DFT results

formula & symmetry & case & method & remark & result \\
\hline
niobium ruthenium germanide (NbRu$_5$Ge$_4$) & No. 123 & - & PBEsol & - & formation energy -0.3 eV per atom \\
V$_2$Y$_2$CSi$_2$ & No. 12 & - & PBEsol & - & density of states within about 0.2 eV of the Fermi level 0.792 states/eV per atom \\
Ba-Pt-Cd-Ga compound BaPtCdGa$_2$ & No. 119 & lattice parameters set to BaPtZnGa$_2$ values & r²SCAN & - & mean distance to the nearest neighbour 2.795 Å; mean distance from the Cd site to its 4 nearest neighbours 2.623 Å \\
Cs-Au-Bi compound Cs$_2$AuBi & No. 63 & biaxial ε$_∥$ = +1.5%, (100) plane & r²SCAN & - & mean electron effective mass 0.23 electron masses \\
Mo-Pd-Pt compound MoPdPt & No. 65 & - & HISS & - & density of states within about 0.2 eV of the Fermi level 0.561 states/eV per atom; shear modulus (Hill average) 118.8 GPa; Young's modulus (Hill average) 309.2 GPa; Poisson's ratio (Hill average) 0.302; longitudinal speed of sound in a polycrystal 5.298 km/s; transverse speed of sound in a polycrystal 2.823 km/s \\
Co8Pt & I4/mmm & - & PBEsol & - & volume 11 Å³ per atom \\
ordered Hf$_{0.5}$Ti$_{0.5}$S$_{1.5}$Se$_{0.5}$ & No. 6 & under biaxial strain of +1.5% in the (100) plane, other dimensions fixed & rev-vdW-DF2 & doubtful: the gap is so narrow that the bands may be crossed or inverted & theoretical band gap 0.1 eV \\
silver gold mercury oxide (Ag$_3$AuHg$_2$O$_8$) & No. 2 & - & HSE06 & - & theoretical band gap 2.0 eV \\
Ti-Ta-Nb-Mo compound TiTaNbMo$_6$ & No. 149 & biaxial ε$_∥$ = +0.75%, (0001) plane & r²SCAN & - & volume 16 Å³ per atom \\
ordered Cd$_{0.75}$Hg$_{0.25}$Se$_{0.5}$Te$_{0.5}$ & No. 38 & - & Stillinger-Weber (force field) & - & shear modulus (Hill average) 22.07 GPa; Young's modulus (Hill average) 57.26 GPa; Poisson's ratio (Hill average) 0.297; longitudinal speed of sound in a polycrystal 3.453 km/s; transverse speed of sound in a polycrystal 1.854 km/s; elastic Debye temperature 196.8 K \\
C6H4Br2O2Te & Pc & - & r2SCAN+rVV10 & doubtful: it includes the strain energy of another functional's geometry & formation energy -0.1 eV per atom \\
chalcopyrite AlAgSe$_2$ & - & under uniaxial strain of -0.5% in the [001] direction & HSE06 & - & mean transverse strain 0.193 % \\